Calculated properties

formula & case & theory & remark & reverse H/D kinetic isotope effect at 125 °C & reverse H/D kinetic isotope effect at 400 °C \\
\hline
interface-adjacent O vacancy for o-Hf0.5Zr0.5O2(100) on a-Al2O3 & 0.1 Å into the orthorhombic Hf0.5Zr0.5O2 from interface 2, total charge +1, reaction: H in the O vacancy → the vacancy + H on a nearby anion & r2SCAN + harmonic transition-state theory & one path at one site in one model; the products have a lower arrangement; only H's modes are counted, with one too many at the saddle; no tunnelling; not checked against measurements & 2.4 & 1.6 \\